ωB97M-V/SMD//B3LYP-D4 gives the cleavage of the Si–Ge bond by HF in water for the SiH2(GeH3)-GeH3 cluster model of SiGe (4 additional explicit water molecules, 1 M etchant, associative mechanism) (remark: this method missed its lab check; a structure keeps a stray imaginary mode; ωB97M-V's barriers for Ge and SiGe are far above those from measured etch rates) a gas-phase electronic energy term in the Gibbs free energy barrier ΔG‡ at 25 °C of 72.4 kJ/mol, an implicit-solvent correction to the activation free energy at 25 °C of -39.2 kJ/mol, a contribution of the zero-point energy change to the free energy of activation at 25 °C of 6.5 kJ/mol, a thermal enthalpy contribution to the Gibbs free energy of activation at 25 °C of 1.2 kJ/mol and a −TΔS‡ at 25 °C of 51.6 kJ/mol.
ωB97M-V/SMD//B3LYP-D4 predicts that Si cluster model Si(SiH3)3-H undergoing Si-H oxidation by peroxyacetic acid in water (one-step oxidation, [etchant] = 1 M, 3 extra explicit H2O) (remark: this method missed its lab check) has a gas-phase electronic energy term in the Gibbs free energy barrier ΔG‡ at 25 °C of 116.8 kJ/mol, an implicit-solvent correction to the activation free energy at 25 °C of -23.4 kJ/mol, a contribution of the zero-point energy change to the free energy of activation at 25 °C of -3.3 kJ/mol, a thermal enthalpy contribution to the Gibbs free energy of activation at 25 °C of 1.1 kJ/mol and a −TΔS‡ at 25 °C of 52.6 kJ/mol.
ωB97M-V/SMD//B3LYP-D4 predicts that the aqueous cleavage of the Si-O bond of SiF-O at a bridgehead of the cage Si(OSiH2O)3SiH (a cluster model of SiO2) by HF2⁻ (3 further explicit waters, etchant at 1 mol/L, associative path) (remark: this method missed its lab check) has a gas-phase electronic energy term in the Gibbs free energy barrier ΔG‡ at 25 °C of -66.2 kJ/mol, an implicit-solvent correction to the activation free energy at 25 °C of 42.7 kJ/mol, a contribution of the zero-point energy change to the free energy of activation at 25 °C of 10.2 kJ/mol, a thermal enthalpy contribution to the Gibbs free energy of activation at 25 °C of 1.4 kJ/mol and a −TΔS‡ at 25 °C of 54.0 kJ/mol.
ωB97M-V/SMD//B3LYP-D4 gives Ge(GeH3)3-H + H2O2 + HF in water, oxidation at the Ge-H bond (cluster model of germanium) (3 additional explicit water molecules, 1 M preassociated etchant, single-step oxidation) (remark: this method missed its lab check; B3LYP-D4 and ωB97M-V disagree, so the saddle may be misplaced; probably too high, as this functional overestimates saddles with a long O-O bond; ωB97M-V's barriers for Ge and SiGe are far above those from measured etch rates) a gas-phase electronic energy term in the Gibbs free energy barrier ΔG‡ at 25 °C of 106.4 kJ/mol, an implicit-solvent correction to the activation free energy at 25 °C of -9.2 kJ/mol, a contribution of the zero-point energy change to the free energy of activation at 25 °C of -9.1 kJ/mol, a thermal enthalpy contribution to the Gibbs free energy of activation at 25 °C of 2.6 kJ/mol and a −TΔS‡ at 25 °C of 48.9 kJ/mol.
ωB97M-V/SMD//B3LYP-D4 predicts that the aqueous-phase hydrolysis of the Si-N linkage by H3O⁺ in the SiF3-NHCH3 cluster representing SiCN (3 additional explicit water molecules, 1 M etchant, associative mechanism) (remark: this method missed its lab check; probably too high, as the hydronium must stay beside the bond; ωB97M-V's Si-N barriers are far below those from measured etch rates) has a gas-phase electronic energy term in the Gibbs free energy barrier ΔG‡ at 25 °C of 59.0 kJ/mol, an implicit-solvent correction to the activation free energy at 25 °C of 29.0 kJ/mol, a contribution of the zero-point energy change to the free energy of activation at 25 °C of -13.8 kJ/mol, a thermal enthalpy contribution to the Gibbs free energy of activation at 25 °C of 4.1 kJ/mol and a −TΔS‡ at 25 °C of -12.3 kJ/mol.
ωB97M-V/SMD//B3LYP-D4 predicts that the GeHF2-SiH3 + H2O2 reaction in water (Ge–Si bond oxidation, cluster model of SiGe) (with 3 extra water molecules treated explicitly, 1 mol L⁻¹ etchant, oxidation via a multistep mechanism) (remark: this method missed its lab check; ωB97M-V's barriers for Ge and SiGe are far above those from measured etch rates) has a gas-phase electronic energy term in the Gibbs free energy barrier ΔG‡ at 25 °C of 11.7 kJ/mol, an implicit-solvent correction to the activation free energy at 25 °C of 16.4 kJ/mol, a contribution of the zero-point energy change to the free energy of activation at 25 °C of -1.3 kJ/mol, a thermal enthalpy contribution to the Gibbs free energy of activation at 25 °C of -0.4 kJ/mol and a −TΔS‡ at 25 °C of 50.5 kJ/mol.
ωB97M-V/SMD//B3LYP-D4 predicts that the aqueous cleavage of the In-O bond of In(OH)2(H2O)-OIn(OH)2(H2O) (a cluster model of In2O3) by H3PO4 (3 further explicit waters, etchant at 1 mol/L, a path on which the metal first binds the new group) (remark: this method missed its lab check; the metal has fewer neighbors than in many solids, so may react far more easily than its film; the metal may hold too few waters; ωB97M-V's barriers on metals are below measured ones; forms with a further bridge, which can be much lower, were left out) has a gas-phase electronic energy term in the Gibbs free energy barrier ΔG‡ at 25 °C of -2.3 kJ/mol, an implicit-solvent correction to the activation free energy at 25 °C of 47.4 kJ/mol, a contribution of the zero-point energy change to the free energy of activation at 25 °C of -1.7 kJ/mol, a thermal enthalpy contribution to the Gibbs free energy of activation at 25 °C of -1.3 kJ/mol and a −TΔS‡ at 25 °C of 4.0 kJ/mol.
ωB97M-V/SMD//B3LYP-D4 predicts that the hydrolysis of the Ge-Ge bond in Ge(OH)2F-GeH3 (a cluster model of germanium) in aqueous solution (+3 explicit H2O, pure H2O, associative) (remark: this method missed its lab check; ωB97M-V's barriers for Ge and SiGe are far above those from measured etch rates) has a gas-phase electronic energy term in the Gibbs free energy barrier ΔG‡ at 25 °C of 117.2 kJ/mol, an implicit-solvent correction to the activation free energy at 25 °C of 1.8 kJ/mol, a contribution of the zero-point energy change to the free energy of activation at 25 °C of -0.4 kJ/mol, a thermal enthalpy contribution to the Gibbs free energy of activation at 25 °C of -1.8 kJ/mol and a −TΔS‡ at 25 °C of 46.8 kJ/mol.
ωB97M-V/SMD//B3LYP-D4 predicts that H3PO4-assisted hydrolysis of the Si–N bond in the silicon nitride cluster model SiF3-NHSi(OH)3 in aqueous solution (3 additional explicit water molecules, 1 M etchant, associative mechanism) (remark: this method missed its lab check; ωB97M-V's Si-N barriers are far below those from measured etch rates) has a gas-phase electronic energy term in the Gibbs free energy barrier ΔG‡ at 25 °C of 37.0 kJ/mol, an implicit-solvent correction to the activation free energy at 25 °C of 28.1 kJ/mol, a contribution of the zero-point energy change to the free energy of activation at 25 °C of -2.5 kJ/mol, a thermal enthalpy contribution to the Gibbs free energy of activation at 25 °C of -2.2 kJ/mol and a −TΔS‡ at 25 °C of 2.7 kJ/mol.
ωB97M-V/SMD//B3LYP-D4 gives the aqueous WO2(OH)-OWO2OH + Cl⁻ reaction (W–O cleavage, WO3 cluster model) (3 additional explicit water molecules, 1 M etchant, pathway in which the metal first binds the incoming group) (remark: this method missed its lab check; rough, as its top isn't a saddle; the metal has fewer neighbors than in many solids, so may react far more easily than its film; the metal may hold too few waters; ωB97M-V's barriers on metals are below measured ones; forms with a further bridge, which can be much lower, were left out) a gas-phase electronic energy term in the Gibbs free energy barrier ΔG‡ at 25 °C of 31.2 kJ/mol, an implicit-solvent correction to the activation free energy at 25 °C of 16.4 kJ/mol, a contribution of the zero-point energy change to the free energy of activation at 25 °C of -5.1 kJ/mol, a thermal enthalpy contribution to the Gibbs free energy of activation at 25 °C of -1.4 kJ/mol and a −TΔS‡ at 25 °C of 1.8 kJ/mol.
ωB97M-V/SMD//B3LYP-D4 predicts that the Si-N cleavage reaction in the SiN_x wet etch by aqueous HCl (model cluster Si(NH2)2F-NHSiH3) (3 more waters included explicitly, 1 mol dm⁻³ etchant with its components already associated, proceeds associatively) (remark: this method missed its lab check; probably overstates the barrier, as another protonated group would leave first; another of the molecules may react from a side branch more easily; ωB97M-V's Si-N barriers are far below those from measured etch rates) has a gas-phase electronic energy term in the Gibbs free energy barrier ΔG‡ at 25 °C of 32.4 kJ/mol, an implicit-solvent correction to the activation free energy at 25 °C of 42.4 kJ/mol, a contribution of the zero-point energy change to the free energy of activation at 25 °C of -3.4 kJ/mol, a thermal enthalpy contribution to the Gibbs free energy of activation at 25 °C of -2.0 kJ/mol and a −TΔS‡ at 25 °C of 3.9 kJ/mol.
ωB97M-V/SMD//B3LYP-D4 predicts that the aqueous oxidation of the Si-Ge bond of Si(OH)2-Ge on an edge of a ten-atom cage cut from silicon and capped with H, as on a (100) face, with Si elsewhere (a cluster model of SiGe) by peracetic acid (with 3 extra water molecules treated explicitly, 1 mol L⁻¹ etchant, oxidation via a multistep mechanism) (remark: this method missed its lab check; ωB97M-V's barriers for Ge and SiGe are far above those from measured etch rates) has a gas-phase electronic energy term in the Gibbs free energy barrier ΔG‡ at 25 °C of -14.0 kJ/mol, an implicit-solvent correction to the activation free energy at 25 °C of 11.9 kJ/mol, a contribution of the zero-point energy change to the free energy of activation at 25 °C of 8.9 kJ/mol, a thermal enthalpy contribution to the Gibbs free energy of activation at 25 °C of -4.7 kJ/mol and a −TΔS‡ at 25 °C of 68.6 kJ/mol.
ωB97M-V/SMD//B3LYP-D4 gives rupture of the Hf-O bond in Hf(OH)3-OZr(OH)3, a doped or mixed HfO2 cluster model, by HCl (aq) (3 more waters included explicitly, 1 mol dm⁻³ etchant with its components already associated, metal first takes up the new ligand) (remark: this method missed its lab check; the metal has fewer neighbors than in many solids, so may react far more easily than its film; the metal may hold too few waters; ωB97M-V's barriers on metals are below measured ones; forms with a further bridge, which can be much lower, were left out) a gas-phase electronic energy term in the Gibbs free energy barrier ΔG‡ at 25 °C of 56.8 kJ/mol, an implicit-solvent correction to the activation free energy at 25 °C of -0.4 kJ/mol, a contribution of the zero-point energy change to the free energy of activation at 25 °C of -0.3 kJ/mol, a thermal enthalpy contribution to the Gibbs free energy of activation at 25 °C of -2.8 kJ/mol and a −TΔS‡ at 25 °C of 4.7 kJ/mol.
ωB97M-V/SMD//B3LYP-D4 gives the aqueous oxidation of the Si-P bond of Si(OH)3-PH2 (a cluster model of phosphorus-doped silicon) by H2O2 (with 3 extra water molecules treated explicitly, 1 mol L⁻¹ etchant, oxidation via a multistep mechanism) (remark: this method missed its lab check; a lower path may exist) a gas-phase electronic energy term in the Gibbs free energy barrier ΔG‡ at 25 °C of -14.9 kJ/mol, an implicit-solvent correction to the activation free energy at 25 °C of 63.7 kJ/mol, a contribution of the zero-point energy change to the free energy of activation at 25 °C of 7.1 kJ/mol, a thermal enthalpy contribution to the Gibbs free energy of activation at 25 °C of -5.4 kJ/mol and a −TΔS‡ at 25 °C of 63.3 kJ/mol.
ωB97M-V/SMD//B3LYP-D4 predicts that the Si-N bond-breaking reaction in wet etching of silicon nitride (modeled as a Si(OH)2F-NHSiH3 cluster) by aqueous OH⁻ with N(CH3)4⁺ (3 more waters included explicitly, 1 mol dm⁻³ etchant with its components already associated, proceeds associatively) (remark: this method missed its lab check; ωB97M-V's Si-N barriers are far below those from measured etch rates) has a gas-phase electronic energy term in the Gibbs free energy barrier ΔG‡ at 25 °C of -12.2 kJ/mol, an implicit-solvent correction to the activation free energy at 25 °C of 57.4 kJ/mol, a contribution of the zero-point energy change to the free energy of activation at 25 °C of 3.2 kJ/mol, a thermal enthalpy contribution to the Gibbs free energy of activation at 25 °C of -8.4 kJ/mol and a −TΔS‡ at 25 °C of 20.7 kJ/mol.
ωB97M-V/SMD//B3LYP-D4 gives the aqueous cleavage of the Hf-N bond of Hf(OH)3-NHHf(OH)3 (a cluster model of the oxidised surface of a nitride of Hf) by water (3 further explicit waters, in pure water, hydrolysis) (remark: this method missed its lab check; the metal has fewer neighbors than in many solids, so may react far more easily than its film; the metal may hold too few waters; ωB97M-V's barriers on metals are below measured ones; forms with a further bridge, which can be much lower, were left out) a gas-phase electronic energy term in the Gibbs free energy barrier ΔG‡ at 25 °C of 76.9 kJ/mol, an implicit-solvent correction to the activation free energy at 25 °C of -20.7 kJ/mol, a contribution of the zero-point energy change to the free energy of activation at 25 °C of 4.8 kJ/mol, a thermal enthalpy contribution to the Gibbs free energy of activation at 25 °C of -5.3 kJ/mol and a −TΔS‡ at 25 °C of 13.0 kJ/mol.